Simulation summary

[DFT-PBEsol] InCuAg₂ (P3m1): V/N = 16.9 Å³ per atom